Computed values

adsorbate-free Si₀.₅Ge₀.₅(100) with p(2×2) dimer buckling, reaction Si2H6 → SiH2(SiH3)* + H*, A = 1.22 nm² per cell | r2SCAN+rVV10 (remark: one random arrangement of the alloy) | Si–Ge separation at the saddle point for the bond that forms 2.91 Å | H–Si separation at the saddle point for the bond that forms 1.79 Å | dTS(Si–H) of the bond cleaved in the reaction 1.65 Å | lower bound on the imaginary frequency of the transition state 92 1/cm | zero-point vibrational energy (ZPVE) correction to the transition-state energy vs separated reactants -0.03 eV